Simulation summary

Formula; System; Theory; Remark; C_Q(¹⁷O) [MHz]
amorphous InGaZnO4 of low density (4.75 g/cm³); O atom (bonded to 2 In and 2 Zn at 1.99 to 2.24 Å), defect-free, quenched sample 7; HSE06 on r2SCAN geometries; "such values missed their lab check; a learned potential made the glass; the sign means little, as η is near 1"; -1.60